When cubic Hg3MnTe4 (space group P-43m) is calculated with r2SCAN+rVV10, the minimum Mn–Te interatomic distance is 2.72 Å and the minimum Hg–Te interatomic distance is 2.83 Å.
We ran HSE06 hybrid DFT on orthorhombic LaCuSnSeS2 (space group Cmcm) and found that its calculated E_gap is 1.98 eV.